DFT results

monoclinic Sc2GeTe4 in C2/m
functional: HSE06 hybrid DFT
calculated least direct gap: 1.58 eV